Computed values

Task: estimate the r2SCAN + Boltzmann transport with a constant mean free path result for orthorhombic SnCuCa (#44) (geometry optimized at the r²SCAN level, axis convention a < c < b) (remark: this method missed its lab check; so anisotropic that a polycrystal's value can lie far from the mean).
Answer: apparent charge-carrier density from the modulus of the mean Hall constant at 295 K 1.43 ×10²² cm⁻³ and Hall mobility μ_H at 295 K per nanometer of mean free path 1.62 cm2/V·s